[DFT (r2SCAN)] Sr2Pt4Sb3As (space group P-4m2): 5d orbital population per Pt atom (occupied states) = 9.1, centre of gravity of the occupied Pt 5d states with respect to the Fermi energy = -3.52 eV, 5s orbital population per Sb atom (occupied states) = 1.7, centre of gravity of the occupied Sb 5s states with respect to the Fermi energy = -10.04 eV, 5p orbital population per Sb atom (occupied states) = 3.6, centre of gravity of the occupied Sb 5p states with respect to the Fermi energy = -3.88 eV
[r2SCAN+rVV10] C16H14F3NO3 (space group P-1): 2p orbital population per N atom (occupied states) = 3.2, centroid of the occupied N 2p PDOS (E_VBM = 0) = -4.41 eV, 2p orbital population per F atom (occupied states) = 5.1, centroid of the occupied F 2p PDOS (E_VBM = 0) = -6.88 eV
[DFT (r2SCAN)] La4NS3 (space group Cmmm): 5d orbital population per La atom (occupied states) = 1.7, centre of gravity of the occupied La 5d states with respect to the Fermi energy = -2.95 eV, 4f orbital population per La atom (occupied states) = 0.2, centre of gravity of the occupied La 4f states with respect to the Fermi energy = -2.59 eV, 2p orbital population per N atom (occupied states) = 4.0, centre of gravity of the occupied N 2p states with respect to the Fermi energy = -2.82 eV
[r2SCAN+U] Ca2CuO2F2 (space group I4/mmm): 3d orbital population per Cu atom (occupied states) = 9.2, centroid of the occupied Cu 3d PDOS (E_VBM = 0) = -4.04 eV, 2p orbital population per O atom (occupied states) = 5.3, centroid of the occupied O 2p PDOS (E_VBM = 0) = -2.65 eV, 2p orbital population per F atom (occupied states) = 5.8, centroid of the occupied F 2p PDOS (E_VBM = 0) = -4.68 eV
[DFT (r2SCAN)] DyAl (space group Pbcm): 5d orbital population per Dy atom (occupied states) = 2.1, centre of gravity of the occupied Dy 5d states with respect to the Fermi energy = -1.67 eV, 3p orbital population per Al atom (occupied states) = 2.3, centre of gravity of the occupied Al 3p states with respect to the Fermi energy = -2.32 eV
[DFT (r2SCAN)] La2Au4GaSn3 (space group P-4m2): 5p orbital population per Sn atom (occupied states) = 2.9, centre of gravity of the occupied Sn 5p states with respect to the Fermi energy = -3.30 eV
[DFT (r2SCAN)] Hf4CoNiAs2 (space group Pm): 4s orbital population per As atom (occupied states) = 1.5, centre of gravity of the occupied As 4s states with respect to the Fermi energy = -12.35 eV, 4p orbital population per As atom (occupied states) = 3.8, centre of gravity of the occupied As 4p states with respect to the Fermi energy = -4.46 eV
[DFT (r2SCAN)] La3RuAg2 (space group P2/m): 4d orbital population per Ag atom (occupied states) = 9.7, centre of gravity of the occupied Ag 4d states with respect to the Fermi energy = -5.17 eV
[DFT (r2SCAN)] K2CuMnS4 (space group Fddd): 3p orbital population per S atom (occupied states) = 4.8, centroid of the occupied S 3p PDOS (E_VBM = 0) = -2.79 eV
[DFT (r2SCAN)] Cu4AgBi (space group F-43m): 6p orbital population per Bi atom (occupied states) = 3.7, centre of gravity of the occupied Bi 6p states with respect to the Fermi energy = -3.96 eV
[DFT (r2SCAN)] La4Ni2Ru (space group I-42d): 5d orbital population per La atom (occupied states) = 2.2, centre of gravity of the occupied La 5d states with respect to the Fermi energy = -1.97 eV, 4f orbital population per La atom (occupied states) = 0.2, centre of gravity of the occupied La 4f states with respect to the Fermi energy = -1.62 eV, 3d orbital population per Ni atom (occupied states) = 8.9, centre of gravity of the occupied Ni 3d states with respect to the Fermi energy = -1.85 eV
[DFT (r2SCAN)] Rh2InSi (space group Pmmn): 3p orbital population per Si atom (occupied states) = 2.4, centre of gravity of the occupied Si 3p states with respect to the Fermi energy = -4.23 eV
[r2SCAN+rVV10] C8H24N7Ta (space group C2/m): 5d orbital population per Ta atom (occupied states) = 2.9, centroid of the occupied Ta 5d PDOS (E_VBM = 0) = -3.72 eV, 2p orbital population per C atom (occupied states) = 3.1, centroid of the occupied C 2p PDOS (E_VBM = 0) = -5.80 eV, 2p orbital population per N atom (occupied states) = 3.5, centroid of the occupied N 2p PDOS (E_VBM = 0) = -4.56 eV
[r2SCAN+rVV10] Sc5SbTe5 (space group C2/m): 3d orbital population per Sc atom (occupied states) = 1.9, centre of gravity of the occupied Sc 3d states with respect to the Fermi energy = -3.01 eV, 5s orbital population per Sb atom (occupied states) = 1.6, centre of gravity of the occupied Sb 5s states with respect to the Fermi energy = -10.12 eV, 5p orbital population per Sb atom (occupied states) = 4.1, centre of gravity of the occupied Sb 5p states with respect to the Fermi energy = -3.17 eV
[r2SCAN+rVV10] C30H40CoN6 (space group P-1): 2p orbital population per C atom (occupied states) = 2.8, centroid of the occupied C 2p PDOS (E_VBM = 0) = -5.97 eV
[r2SCAN+rVV10] La4SnAs2 (space group I-42d): 5p orbital population per Sn atom (occupied states) = 2.9, centre of gravity of the occupied Sn 5p states with respect to the Fermi energy = -1.58 eV, 4s orbital population per As atom (occupied states) = 1.5, centre of gravity of the occupied As 4s states with respect to the Fermi energy = -10.58 eV, 4p orbital population per As atom (occupied states) = 3.7, centre of gravity of the occupied As 4p states with respect to the Fermi energy = -2.74 eV
[DFT (r2SCAN)] TbMg3 (space group Fm-3m): 5d orbital population per Tb atom (occupied states) = 3.2, centre of gravity of the occupied Tb 5d states with respect to the Fermi energy = -1.43 eV
[DFT (r2SCAN)] La6CoGa2 (space group P-62m): 5d orbital population per La atom (occupied states) = 2.3, centre of gravity of the occupied La 5d states with respect to the Fermi energy = -1.28 eV, 4f orbital population per La atom (occupied states) = 0.1, centre of gravity of the occupied La 4f states with respect to the Fermi energy = -0.95 eV, 3d orbital population per Co atom (occupied states) = 7.9, centre of gravity of the occupied Co 3d states with respect to the Fermi energy = -1.49 eV
[DFT (r2SCAN)] BaSrBiMgO6 (space group F-43m): 5p orbital population per Ba atom (occupied states) = 5.9, centre of gravity of the occupied Ba 5p states with respect to the Fermi energy = -10.14 eV, 6s orbital population per Bi atom (occupied states) = 0.9, centre of gravity of the occupied Bi 6s states with respect to the Fermi energy = -8.36 eV, 6p orbital population per Bi atom (occupied states) = 1.1, centre of gravity of the occupied Bi 6p states with respect to the Fermi energy = -3.81 eV
[DFT (r2SCAN)] Pt8Ga2Ge (space group C2/m): 4s orbital population per Ge atom (occupied states) = 1.3, centre of gravity of the occupied Ge 4s states with respect to the Fermi energy = -10.36 eV, 4p orbital population per Ge atom (occupied states) = 2.7, centre of gravity of the occupied Ge 4p states with respect to the Fermi energy = -5.25 eV
[DFT (r2SCAN)] Bi3O4F (space group C2/c): 6s orbital population per Bi atom (occupied states) = 1.7, centroid of the occupied Bi 6s PDOS (E_VBM = 0) = -8.23 eV, 6p orbital population per Bi atom (occupied states) = 1.4, centroid of the occupied Bi 6p PDOS (E_VBM = 0) = -3.54 eV, 2p orbital population per O atom (occupied states) = 5.0, centroid of the occupied O 2p PDOS (E_VBM = 0) = -2.54 eV
[r2SCAN+U] Cs2ScV3F12 (space group R-3m): 2p orbital population per F atom (occupied states) = 5.7, centre of gravity of the occupied F 2p states with respect to the Fermi energy = -6.61 eV
[r2SCAN+rVV10] KAcTiS4 (space group P21/m): 3p orbital population per S atom (occupied states) = 4.7, centroid of the occupied S 3p PDOS (E_VBM = 0) = -1.58 eV
[r2SCAN+U] LiBa4Pu3O12 (space group C2/m): 2p orbital population per O atom (occupied states) = 4.8, centroid of the occupied O 2p PDOS (E_VBM = 0) = -2.80 eV
[DFT (r2SCAN)] Dy6CrSi2S14 (space group P1): 5d orbital population per Dy atom (occupied states) = 1.8, 3d orbital population per Cr atom (occupied states) = 4.8, centroid of the occupied Cr 3d PDOS (E_VBM = 0) = -2.43 eV, 3p orbital population per Si atom (occupied states) = 2.2, 3p orbital population per S atom (occupied states) = 4.7, centroid of the occupied S 3p PDOS (E_VBM = 0) = -4.16 eV
[r2SCAN+rVV10] CsRb3Cu2As2 (space group Pm): 4s orbital population per As atom (occupied states) = 1.7, centroid of the occupied As 4s PDOS (E_VBM = 0) = -9.83 eV, 4p orbital population per As atom (occupied states) = 4.6, centroid of the occupied As 4p PDOS (E_VBM = 0) = -1.60 eV
[r2SCAN+U] KMnH2BP2O9 (space group P21/c): 2p orbital population per B atom (occupied states) = 1.1, centroid of the occupied B 2p PDOS (E_VBM = 0) = -7.71 eV, 3p orbital population per P atom (occupied states) = 1.1, centroid of the occupied P 3p PDOS (E_VBM = 0) = -6.54 eV, 2p orbital population per O atom (occupied states) = 5.0, centroid of the occupied O 2p PDOS (E_VBM = 0) = -4.27 eV
[DFT (r2SCAN)] La3Ni2Cu9 (space group Immm): 3d orbital population per Cu atom (occupied states) = 9.7, centre of gravity of the occupied Cu 3d states with respect to the Fermi energy = -3.12 eV
[DFT (r2SCAN)] Sr2AgGa3Al4 (space group P-4m2): 3p orbital population per Al atom (occupied states) = 2.3, centre of gravity of the occupied Al 3p states with respect to the Fermi energy = -3.16 eV
[DFT (r2SCAN)] PrCo9Si4 (space group I4/mcm): 5d orbital population per Pr atom (occupied states) = 2.4, centre of gravity of the occupied Pr 5d states with respect to the Fermi energy = -3.02 eV, 3d orbital population per Co atom (occupied states) = 7.9, centre of gravity of the occupied Co 3d states with respect to the Fermi energy = -2.37 eV, 3p orbital population per Si atom (occupied states) = 3.1, centre of gravity of the occupied Si 3p states with respect to the Fermi energy = -4.32 eV
[r2SCAN+U] Zn2FeWO6 (space group P1): 2p orbital population per O atom (occupied states) = 5.1, centroid of the occupied O 2p PDOS (E_VBM = 0) = -4.35 eV
[r2SCAN+rVV10] Cs2PaBr2Cl4 (space group C2/m): 5p orbital population per Cs atom (occupied states) = 6.0, centroid of the occupied Cs 5p PDOS (E_VBM = 0) = -8.80 eV, 6d orbital population per Pa atom (occupied states) = 2.2, 5f orbital population per Pa atom (occupied states) = 1.8, centroid of the occupied Pa 5f PDOS (E_VBM = 0) = -1.56 eV, 4p orbital population per Br atom (occupied states) = 5.4